In4NAs3 (P3m1), at 4.5 GPa; DFT-HSE06; electronic DOS in a window of about ±0.2 eV centered on the Fermi energy 0.049 states/eV per atom
Sc2PBi (P63/mmc); HISS; electronic DOS in a window of about ±0.2 eV centered on the Fermi energy 0.184 states/eV per atom
In3AuBa2 (Cm), at 2 gigapascals; DFT-PBEsol; electronic DOS in a window of about ±0.2 eV centered on the Fermi energy 0.735 states/eV per atom
Pt5Au (P4/mmm), +2.4% biaxial strain in the (001) plane, other dimensions held; HSE12; electronic DOS in a window of about ±0.2 eV centered on the Fermi energy 0.851 states/eV per atom; energy difference ΔE with respect to the unstrained lattice 25.99 meV atom⁻¹; mean in-plane normal stress in the tension-positive convention 10.08 GPa
NbBS (R-3m); rVV10; electronic DOS in a window of about ±0.2 eV centered on the Fermi energy 0.212 states/eV per atom; Voigt–Reuss–Hill shear modulus 50.12 GPa; Young's modulus (Voigt–Reuss–Hill average) 125.3 GPa; c11 296.6 GPa; c12 65.90 GPa; c13 21.71 GPa
SrSiSn3 (Fmm2), on the lattice of SrAlSn3; DFT-HSE06 (remark: doubtful); electronic DOS in a window of about ±0.2 eV centered on the Fermi energy 0.395 states/eV per atom
In5Cu (P4/mmm), same cell size and shape as AuIn5; DFT-HSE06; electronic DOS in a window of about ±0.2 eV centered on the Fermi energy 0.388 states/eV per atom
NiTaSi (C2/m); DFT-HSE06; electronic DOS in a window of about ±0.2 eV centered on the Fermi energy 0.325 states/eV per atom
MoNi5 (P-62m); DFT-PBEsol; electronic DOS in a window of about ±0.2 eV centered on the Fermi energy 1.158 states/eV per atom; Voigt–Reuss–Hill shear modulus 87.34 GPa; Young's modulus (Voigt–Reuss–Hill average) 234.8 GPa; c11 391.0 GPa; c12 202.7 GPa; c13 160.8 GPa
NiFeCo2Zr2 (C2/m); PBEsol+SOC; electronic DOS in a window of about ±0.2 eV centered on the Fermi energy 0.972 states/eV per atom; largest local magnetic moment (spin contribution) 1.850 μ_B; maximum absolute local orbital moment 0.058 μ_B
Ti2RuSi2 (Immm), +1.6% biaxial strain in the (001) plane; DFT-PBEsol; electronic DOS in a window of about ±0.2 eV centered on the Fermi energy 0.718 states/eV per atom; energy difference ΔE with respect to the unstrained lattice 10.14 meV atom⁻¹; mean in-plane normal stress in the tension-positive convention 6.728 GPa
AgSi (P21/m), same cell size and shape as MgSi; DFT-HSE06; electronic DOS in a window of about ±0.2 eV centered on the Fermi energy 0.159 states/eV per atom; average band velocity magnitude at EF 11.25 10⁵ m/s
HgCu2Sr2O2Se2 (I4/mmm); LDA (VWN); electronic DOS in a window of about ±0.2 eV centered on the Fermi energy 0.054 states/eV per atom
IrRuLaP2 (I-4m2); SCAN; electronic DOS in a window of about ±0.2 eV centered on the Fermi energy 0.344 states/eV per atom
TaNb3VN5 (P3m1); TM; electronic DOS in a window of about ±0.2 eV centered on the Fermi energy 0.096 states/eV per atom
Heusler InAg2Li (Fm-3m); DFT-PBEsol; electronic DOS in a window of about ±0.2 eV centered on the Fermi energy 0.271 states/eV per atom; average band velocity magnitude at EF 12.65 10⁵ m/s; direction-averaged ωp 8.253 eV; (ρλ)_avg over directions 9.332 10⁻¹⁶ Ω m²
CdMnV (I4mm); DFT (LDA); electronic DOS in a window of about ±0.2 eV centered on the Fermi energy 0.474 states/eV per atom; average band velocity magnitude at EF 1.712 10⁵ m/s
Rh2MgIn (P4/mmm); DFT-PBEsol; electronic DOS in a window of about ±0.2 eV centered on the Fermi energy 0.329 states/eV per atom; average band velocity magnitude at EF 6.351 10⁵ m/s; Voigt–Reuss–Hill shear modulus 79.10 GPa; Young's modulus (Voigt–Reuss–Hill average) 201.6 GPa; c11 226.9 GPa; c12 112.0 GPa
ordered BaZn2Al0.5Ga0.5Ge (Amm2), same cell size and shape as Ba2Zn4AlGaSn2; DFT-PBEsol; electronic DOS in a window of about ±0.2 eV centered on the Fermi energy 0.378 states/eV per atom
V3MoSi2Ge2 (Pmm2); DFT-HSE06; electronic DOS in a window of about ±0.2 eV centered on the Fermi energy 0.440 states/eV per atom
AgPtHf4 (P4/mmm); rMS-RPBEl; electronic DOS in a window of about ±0.2 eV centered on the Fermi energy 0.517 states/eV per atom
iron disilicide (Fm-3m); DFT (LDA); electronic DOS in a window of about ±0.2 eV centered on the Fermi energy 0.862 states/eV per atom; average band velocity magnitude at EF 4.125 10⁵ m/s
Hf3O (R-3c); DFT-HSE06; electronic DOS in a window of about ±0.2 eV centered on the Fermi energy 0.204 states/eV per atom
CuAuCa2 (Amm2); DFT-r2SCAN; electronic DOS in a window of about ±0.2 eV centered on the Fermi energy 0.526 states/eV per atom; average band velocity magnitude at EF 5.324 10⁵ m/s; direction-averaged ωp 4.744 eV; (ρλ)_avg over directions 14.56 10⁻¹⁶ Ω m²